DFT results

Crystal, Symmetry, System, Functional, Remark, Result
BaAg3Sn, Fmm2, -, HSEsol, -, calculated band gap 0.00 eV
MgScAg4, F-43m, -, r2SCAN-L, -, energy of formation -0.07 eV/atom
TaCoRh, C2/m, -, PBEsol, without LO-TO splitting, top optical phonon 262 cm-1
LaCuP, I4_1md, at the lattice parameters of LaRhP, r2SCAN, -, mean distance to the nearest neighbour 2.649 Å; mean distance from the Cu site to its 3 nearest neighbours 2.394 Å
Hf2SnAs3, P-4m2, on the lattice of Hf2GeAs3, r2SCAN, -, phonon-limited resistivity at 300 K 24.7 μΩ cm
AgAu2Al, Cm, at the lattice parameters of MgAu2Al, HSE06, -, calculated band gap 0.00 eV
Cr2W, Fmmm, -, PBEsol+DMFT, -, calculated band gap 0.00 eV
NaAgO2, C2/c, -, r2SCAN+D3(BJ), without LO-TO splitting, top optical phonon 590 cm-1